Formula	Space group	Case	expt.	Theory	Remark	Result
TaNb3S4Se4	P3m1	+3.6% biaxial strain in the (0001) plane, other dimensions held	-	PBE+D3(BJ)	doubtful: the average over energy may be far from the value at the Fermi level itself, and can even change the other way	DOS within ~0.4 eV of EF 0.701 states/eV per atom
Li2PbGa	P4/mmm	-	-	PET-OMAD-S (machine-learned potential)	-	lowest zone-center optical phonon frequency (negative if imaginary) -38.90 cm⁻¹
GaSbP2	P-4m2	-	-	r²SCAN	-	DOS within ~0.2 eV of EF 0.452 states/eV per atom; average band velocity magnitude at EF 5.650 10⁵ m/s
HfSiO4	P-421m	-	HfSiO4 (hafnon, zircon type, I41/amd): density 6.976 g/cm³ (from X-ray cell)	r²SCAN	-	a-axis lattice constant 4.486 Å; c-axis lattice parameter 5.957 Å; ρ_calc 7.495 g/cm3; average nearest-neighbor distance 1.831 Å; distance from oxygen to the closest atom in its first coordination shell 1.778 Å; longest O–X distance (X = first-shell neighbor) 2.041 Å